Simulation summary

Zn2AsI (space group Pna2_1) by r2SCAN+rVV10 → bulk modulus K 41 GPa